First-principles data

HfO$_{2}$ [Pca2$_{1}$, orthorhombic], N-N pair (N$_\text{O}$–N$_\text{O}$), charge-state-specific ground-state geometry | HSE06 (remark: the spin is unsure; the supercell may bias an open shell's anisotropy; its two charges lie on unlike sites or axes; not checked against measurements) | (+3/+2) charge transition level above the VBM at -1.5% hydrostatic volume change: 1.865 eV | (+3/+2) charge transition level above the VBM at +1.5% hydrostatic volume change: 2.044 eV | Fermi level above E$_{V}$ at which the stable charge state changes between +3 and +2, with -2% biaxial strain in the (001) plane: 1.667 eV | Fermi level above E$_{V}$ at which the stable charge state changes between +3 and +2, with +2% biaxial strain in the (001) plane: 2.345 eV | defect level E(+3/+2) − E$_{v}$, uniaxially stressed along [100] to -1% strain: 1.840 eV | defect level E(+3/+2) − E$_{v}$, uniaxially stressed along [100] to +1% strain: 2.062 eV
4H-SiC, Be-P pair (Be$_\text{Si}$–P$_\text{C}$), charge-state-specific ground-state geometry | HSE06 (remark: the spin is unsure; not checked against measurements) | (+1/0) charge transition level above the VBM at -1.5% hydrostatic volume change: 0.224 eV | (+1/0) charge transition level above the VBM at +1.5% hydrostatic volume change: 0.168 eV | Fermi level above E$_{V}$ at which the stable charge state changes between +1 and 0, with -2% biaxial strain in the (001) plane: 0.276 eV | (+1/0) charge transition level above the VBM at -1% strain under uniaxial stress along [100], most favorable defect orientation: 0.188 eV | (+1/0) charge transition level above the VBM at +1% strain under uniaxial stress along [100], most favorable defect orientation: 0.177 eV